First-principles data

LiNbO3-type SnZnO3, +3% biaxial strain parallel to (11-20) by PBEsol -> total energy per atom referenced to zero strain 16.80 meV atom⁻¹, half-trace of the in-plane stress tensor (compression negative) 7.634 GPa
Al4AsSb3 (space group P-4m2), +2% uniaxial strain along [100], other dimensions held by TPSS -> total energy per atom referenced to zero strain 3.453 meV atom⁻¹, stress along the uniaxial loading direction (positive for tension) 1.976 GPa
stannite ZnCu2GeSe4 (space group I-42m, #121), +2% biaxial strain parallel to (001) by SOGGA -> total energy per atom referenced to zero strain 3.759 meV atom⁻¹, half-trace of the in-plane stress tensor (compression negative) 1.437 GPa
Ag2CuC3N3S3 (space group Cm, #8), +1.2% biaxial strain parallel to (001) by LDA -> total energy per atom referenced to zero strain 0.938 meV atom⁻¹, half-trace of the in-plane stress tensor (compression negative) 0.656 GPa
In2Ba3O6 (space group I4/mmm, #139), applied [110]–[001] shear of +1.5% by PET-MAD-S 1.6 (machine-learned potential) -> total energy per atom referenced to zero strain 0.526 meV atom⁻¹, σ_shear 0.648 GPa
VScO4 (space group P2/c, #13), under uniaxial strain of -2.4% in the [010] direction by PET-MAD-S 1.6+D3(BJ) (machine-learned potential) -> total energy per atom referenced to zero strain 2.768 meV atom⁻¹, stress along the uniaxial loading direction (positive for tension) -3.806 GPa
Ga4BAs5 (space group R3m), +0.5% uniaxial strain along [11-20] by GFN1-xTB (tight binding) -> total energy per atom referenced to zero strain 0.132 meV atom⁻¹, stress along the uniaxial loading direction (positive for tension) 0.393 GPa
Ga3InP3As (space group R3m, #160), -1.5% equibiaxial strain in (0001), other strain components zero by GFN1-xTB (tight binding) -> total energy per atom referenced to zero strain 5.340 meV atom⁻¹, half-trace of the in-plane stress tensor (compression negative) -2.525 GPa